Simulation summary

pristine C54 TiSi₂(001), surface Si atom (bonded to Si and 4 Ti, and to Ti of the adsorbate; 0.1 Å below the adsorbate-free surface's top heavy atom; one of 2 alike) beside intact adsorbed TiBr4, coverage 0.64 per nm² by r2SCAN+rVV10 (remark: the thin slab distorts; the surface is metastable, as it has a lower form; partly dissociated, with a bond stretched by over 18%) → bond length Si-Si 2.44 Å, shortest bond length Si-Ti 2.55 Å, longest bond length Si-Ti 2.80 Å, bond length Si-Ti (to the adsorbate) 2.47 Å